Q: What does MACE-MPA-0 (machine-learned potential) give for Y3ZnGa3Ge2 (P-62m)?
A: The bulk modulus is 71 GPa.

Task: estimate the DFT-HSE06 result for tetragonal B₄CO₄ (No. 82) (5 GPa).
Answer: theoretical minimum direct band gap 7.372 eV

Task: estimate the DFT-PBEsol result for rhombohedral SnPbAg₂Cl₆ (No. 146).
Answer: enthalpy of formation -0.84 eV per atom

Task: estimate the DFT-r2SCAN result for CsK2Br3 (Immm) (at 4 GPa).
Answer: static dielectric constant ε0 4.4